DFT results

DFT (LDA) predicts that trigonal GST225 (in the unit cell of Ge₂Bi₂Te₅) has a calculated band gap of 0.46 eV. When unstrained Ge2Sb2Te5 (hexagonal, P-3m1) is measured, the optical gap is 0.5 eV.